Calculations on the homogeneous gas reaction in which RhHCl2 and SiH4 swap ligands to yield RhH2Cl and SiH3Cl with ωB97X-D3(BJ) yield a Rh-H distance (new bond in the first product) of 1.50 Å, a Rh-H Mayer bond order (new bond in the first product) of 0.96, a Hirshfeld charge on the Rh in the first product of 0.34 e, a Si-Cl distance (new bond in the second product) of 2.05 Å, a Si-Cl Mayer bond order (new bond in the second product) of 1.13 and a Hirshfeld charge on the Si in the second product of 0.34 e.